DFT results

Within GGA-PBEsol, a neutral Cs vacancy in CsLaS2 (R-3m) (under +2% of biaxial strain in the (0001) plane (on the ordered crystal's own axes), 28-atom cell) is found to have a mean outward shift of the defect site's first shell of neighbours of 0.071 Å and a largest shift of a host atom of 0.105 Å.

Within GGA-PBE, the (110) surface of rock-salt ZrN (Fm-3m) (11.4 Å film) is found to have a surface energy of 2.57 J/m².

A sheet of trigonal HfSSe (P-3m1) (1L) was studied in GGA-PBE (remark: doubtful), where its ionization potential equals 5.96 eV.

Within r2SCAN+rVV10, a neutral Pd antisite on the Pb site in rhombohedral Pb2Pd3As (R-3m) (cell size N_atoms = 24) is found to have a density of states within about 0.4 eV of the Fermi level of 0.379 states/eV per atom.

A sheet of monoclinic TiVP2Te6 (C2) (1L) was studied in r2SCAN+rVV10, where its net moment equals 0.31 μB per atom.

In substituting for Si in a sheet of GeCr2SiSe6 (1 in 4) was studied in DFT-LDA (remark: doubtful), where its electron affinity equals 5.27 eV.

Within GGA-PBE, substitutional Nb on the Zr site (next to 6 O) in orthorhombic Zr2O3Se (Pmm2) (on 1 of 8 sublattice sites) is found to have a lattice constant a of 3.934 Å, a lattice constant b of 7.218 Å, a lattice constant c of 7.647 Å, a mean distance from the doped site to its 6 nearest neighbours of 2.064 Å and a change in volume per atom of -1.187 %.

monoclinic As4P3Br3 (Cm) was studied in DFT-LDA, where its hole mass (harmonic mean over directions) equals 0.704 m_e.

A neutral O vacancy (site 3 of 12) in triclinic ScAlGa6O12 (P1) (cell size N_atoms = 40) was studied in GGA-PBE, where its mean outward shift of the defect site's first shell of neighbours equals -0.077 Å and its largest shift of a host atom equals 0.270 Å.

A sheet of trigonal PbZrBr6 (P312) (1L) was studied in DFT-LDA, where its electron affinity equals 4.51 eV.

Within GGA-PBE, the (100) surface of ZrCuInBi (P4/nmm) (4.2 Å film) is found to have a work function of 4.38 eV.

Within DFT-LDA, a neutral Se antisite on the S site in hexagonal ordered AlSe0.5S0.5 (P-6m2) (32-atom cell, μi = μi(pure element)) (remark: doubtful: it includes the strain energy of another functional's geometry) is found to have a defect formation energy of 0.45 eV.